Computed values

We ran ωB97X-V on the reactant complex (RC) for the ligand-exchange reaction WOF4 + Al(CH3)2Cl → WOClF3 + Al(CH3)2F in the gas phase (2S+1 = 1) and found that its W-F distance (bond that the reaction breaks) is 1.85 Å, its W-F Mayer bond order (bond that the reaction breaks) is 1.07, its Al-Cl distance (bond that the reaction breaks) is 2.36 Å, its Al-Cl Mayer bond order (bond that the reaction breaks) is 0.52, its W-Cl distance (bond that the reaction forms) is 2.51 Å and its W-Cl Mayer bond order (bond that the reaction forms) is 0.65.